## Mg2HgSe3 in P-4m2
DFT-HSE06 results
computed min. direct gap: 1.53 eV

## 2H-copper(I) ferrite
r2SCAN+U results
computed min. direct gap: 1.51 eV